bare Cu(111), inhibitor layer of tris(dimethylamino)(methyl)silane (bound by SiMe(NMe2)3 → SiC7H20N3* + ½ H2), 1.48 nm² cell, 0.7 molecules per nm²; r2SCAN+rVV10 (remark: this layer may not form); average carbon–copper distance for the bonds that attach the adsorbate to the surface 2.22 angstrom; average nitrogen–copper distance for the bonds that attach the adsorbate to the surface 2.20 angstrom; mean Q_Bader of a molecule's largest adsorbed fragment -0.23 e; μ_cell(inhibited) − μ_cell(uninhibited), positive for the positive end outward 1.10 e Å